DFT results

## SmIr (Pm-3m)
GGA-PBE results
volume: 21.5 Å³ per atom